DFT results

compound  symmetry  case  method  remark  result
Si adatom on the Si/Ti-terminated (130) surface of C49 TiSi2  -  bulk-terminated, minimum-surface-energy termination  RPBE  not checked against measurements; uses lower magnetic states in which it wasn't relaxed; this ideal face wouldn't be stable in equilibrium  effective formation energy at 300 °C relative to the stoichiometric bulk crystal -0.25 eV
the Al adatom on Al/Cu-terminated D513 Cu2Al3(10-10)  -  ideal cut, lowest-energy termination  RPBE  not checked against measurements; this ideal face wouldn't be stable in equilibrium  effective formation energy at 300 °C relative to the stoichiometric bulk crystal -0.03 eV
Al monovacancy on the mixed Al–Zr termination of P6/mmm Zr4Al3(10-11)  -  as-cleaved surface cell kept, top atoms shifted to the lowest minimum found  RPBE  not checked against measurements; may include the magnetism of the slab's underside; uses lower magnetic states in which it wasn't relaxed  effective formation energy at 300 °C relative to the stoichiometric bulk crystal 0.95 eV
adatom of aluminum on the C2/m CuAl(20-1) surface with a top layer of both aluminum and copper  -  ideal cut, cell with β = 125°  DFT-PBEsol  not checked against measurements; another, rearranged cut of this plane is lower; this ideal face wouldn't be stable in equilibrium  effective formation energy at 300 °C relative to the stoichiometric bulk crystal -0.25 eV
Ru2Al3  I4/mmm  interstitial Al (Al_i)  DFT-PBEsol  not checked against measurements; uses lower magnetic states in which it wasn't relaxed  effective defect formation energy in the stoichiometric compound at 300 °C 5.14 eV
the Al vacancy on Al-terminated D022 Al3V(001)  -  ideal cut, lowest-energy termination  DFT-PBEsol  not checked against measurements; this ideal face wouldn't be stable in equilibrium  effective formation energy at 300 °C relative to the stoichiometric bulk crystal -0.16 eV
Al3Li  Pm-3m  interstitial Al  DFT (r2SCAN)  not checked against measurements; its lowest form is Al on Li's site plus Li interstitial  effective defect formation energy in the stoichiometric compound at 300 °C 2.36 eV; binding energy E_b (positive if bound) for Al on Li's site and Li interstitial 0.03 eV
scandium trialuminide (Al3Sc)  Pm-3m  vacant Al site (Vac_Al)  RPBE  the same calculation in r2SCAN missed its lab check on diffusion in compounds  effective defect formation energy in the stoichiometric compound at 300 °C 1.08 eV
Zr vacancy on Al-terminated D023 Al3Zr(101)  -  bulk-terminated, minimum-surface-energy termination  DFT-PBEsol  not checked against measurements  effective formation energy at 300 °C relative to the stoichiometric bulk crystal 0.59 eV
Al3Lu  Pm-3m  Lu_Al–V_Al defect complex  DFT-PBEsol  the same calculation in r2SCAN missed its lab check on diffusion in compounds  effective defect formation energy in the stoichiometric compound at 300 °C 3.22 eV
the Al adatom on Al/Au-terminated fluorite AuAl2(110)  -  ideal cut  DFT-PBEsol  not checked against measurements; this ideal face wouldn't be stable in equilibrium  effective formation energy at 300 °C relative to the stoichiometric bulk crystal -0.12 eV
adsorbed aluminum atom on the Al-terminated surface of (101)-oriented I4/mmm Al4Ca  -  bulk-terminated, minimum-surface-energy termination  RPBE  not checked against measurements; this ideal face wouldn't be stable in equilibrium  effective formation energy at 300 °C relative to the stoichiometric bulk crystal -0.16 eV
V_Y at the Si-terminated (110) surface of CrB-type YSi  -  bulk-terminated, minimum-surface-energy termination  DFT-PBEsol  not checked against measurements; its lowest form is 2 × Si vacancy plus Y vacancy plus 2 × Si adatom; a lower form of the defect may exist; uses lower magnetic states in which it wasn't relaxed; this ideal face wouldn't be stable in equilibrium  effective formation energy at 300 °C relative to the stoichiometric bulk crystal 1.55 eV
adsorbed Rh atom on Al-terminated RhAl(111) (CsCl type)  -  bulk-terminated, minimum-surface-energy termination  DFT-PBEsol  not checked against measurements; this ideal face wouldn't be stable in equilibrium  effective formation energy at 300 °C relative to the stoichiometric bulk crystal 0.32 eV
the Si vacancy on Si-terminated MnP-type NiSi(011)  -  ideal cut, lowest-energy termination  DFT-PBEsol  not checked against measurements  effective formation energy at 300 °C relative to the stoichiometric bulk crystal 0.66 eV
Ta adatom on Al/Ta-terminated D022 Al3Ta(112)  -  bulk-truncated surface  DFT (r2SCAN)  not checked against measurements; its lowest form is Ta on Al's site plus Al adatom; uses lower magnetic states in which it wasn't relaxed  effective formation energy at 300 °C relative to the stoichiometric bulk crystal 1.86 eV
Ni2Si  Pnma  Si on Ni's site paired with one Ni vacancy  RPBE  the same calculation in r2SCAN missed its lab check on diffusion in compounds  effective defect formation energy in the stoichiometric compound at 300 °C 2.80 eV
Lu adatom on Al2Lu(100) (C15 structure, Lu termination)  -  bulk-terminated, minimum-surface-energy termination  DFT-PBEsol  not checked against measurements; its lowest form is Lu on Al's site plus Al adatom; this ideal face wouldn't be stable in equilibrium  effective formation energy at 300 °C relative to the stoichiometric bulk crystal 0.53 eV
Cu adatom on Al-terminated θ-CuAl2(211)  -  bulk-terminated, minimum-surface-energy termination  DFT (r2SCAN)  not checked against measurements; this ideal face wouldn't be stable in equilibrium  effective formation energy at 300 °C relative to the stoichiometric bulk crystal 0.13 eV
Si vacancy on Si-terminated fluorite CoSi2(111)  -  bulk-terminated, minimum-surface-energy termination  DFT (r2SCAN)  not checked against measurements; this ideal face wouldn't be stable in equilibrium  effective formation energy at 300 °C relative to the stoichiometric bulk crystal 1.35 eV
Al2La  Fd-3m  Al on La's site paired with one La vacancy  RPBE  the same calculation in r2SCAN missed its lab check on diffusion in compounds  effective defect formation energy in the stoichiometric compound at 300 °C 2.82 eV
surface Ru vacancy on Al/Ru-terminated RuAl(110) (CsCl structure)  -  bulk-truncated surface  RPBE  not checked against measurements; uses lower magnetic states in which it wasn't relaxed  effective formation energy at 300 °C relative to the stoichiometric bulk crystal 0.44 eV
Al3Nb  I4/mmm  interstitial Al, D022 structure  DFT-PBEsol  not checked against measurements  effective defect formation energy in the stoichiometric compound at 300 °C 3.78 eV
AuAl  P2_1/m  interstitial Al (Al_i), β = 92°  DFT-PBEsol  not checked against measurements  effective defect formation energy in the stoichiometric compound at 300 °C 1.97 eV